{"compound": "isolated Mo_ad on Cu(111) (biaxial tension, ε = 1.5%)", "method": "r2SCAN+rVV10", "closest Cu separation at the energetically most favourable adsorption site [Å]": 2.58, "perpendicular height over the clean surface's highest atom, in the most favorable site [Å]": 2.07, "net atomic charge from Bader analysis at the most stable site [e]": 0.39, "magnitude of the adatom's Hirshfeld magnetic moment (spin only) at the lowest-energy site [μ_B]": 4.27, "hcp−fcc hollow-site energy difference [eV]": 0.013}